DFT results

1. Pb5S2Se2Te [C2/m], -0.75% uniaxial strain along [010]: DFT-r2SCAN average volume per atom 29.3 Å^3/atom
2. orthorhombic Mn2Al3Ga3 intermetallic [C222], +1.2% (001) biaxial strain: DFT-PBEsol average volume per atom 14.0 Å^3/atom
3. triclinic cadmium tin mercury telluride (Cd2Sn2HgTe5) [P-1]: DFT-r2SCAN average volume per atom 29.6 Å^3/atom
4. tetragonal As2In5N3 [I4/mmm], P = 9 GPa: DFT-r2SCAN average volume per atom 16.0 Å^3/atom